1. Ba2YNbO6 [Fm-3m], (110) surface, 9.0 Å film: DFT-PBE ionization energy 5.30 eV
2. MoN2Ta [P3m1], neutral Mo vacancy (site 1 of 2), supercell of 32 atoms: DFT-PBEsol mean outward shift of the defect site's first shell of neighbours 0.020 Å, largest shift of a host atom 0.127 Å
3. Cd4ZnTe5 [Imm2]: DFT-PBE volume 34.5 Å³ per atom
4. ordered HgSe0.5Te0.5 [R3m], Al-on-Hg substitution (next to 3 Se and 1 Te), 1/14 substitution: DFT-r2SCAN lattice constant a 4.506 Å, lattice constant c 22.08 Å, mean distance from the doped site to its 4 nearest neighbours 2.502 Å, change in volume per atom -0.759 %
5. Zr2CuSe4 [I41/amd], neutral Cu-on-Se antisite, 28-atom cell: DFT-PBEsol largest shift of a host atom 0.090 Å
6. AlGaInScSe6 [R3]: PET-OMAD-S (machine-learned potential) shear modulus (Hill average) 23.15 GPa, Young's modulus (Hill average) 62.56 GPa, elastic constant C11 111.1 GPa, elastic constant C12 54.09 GPa, elastic constant C13 48.52 GPa, elastic constant C33 106.5 GPa
7. Mg9STe8 [Cm], pair in the middle configuration: DFT-r2SCAN shortest distance between the two S atoms 6.369 Å
8. CsF6Pb2Tl [R3], neutral Pb vacancy (site 2 of 2), supercell of 30 atoms: HSE06@PBE calculated widest gap near the Fermi level 2.500 eV, calculated gap between filled and empty levels 2.155 eV
9. diamond cubic Si [Fd-3m], (111) surface, 9.5 Å film, hydrogen-capped: DFT-PBE surface energy relative to the bulk and H2 molecules 0.091 J/m²
10. B2FeNi(010) surface [Amm2], 8.6 Å thin film: RPBE magnetic moment 0.34 μB per atom
11. ordered ZnSe0.5Te0.5(11-20) surface [P3m1], 4.2 Å thin film: DFT-PBE surface energy 0.16 J/m²
12. ordered BiSbTe0.5Se2.5, nanosheet: PW91 electron affinity 4.72 eV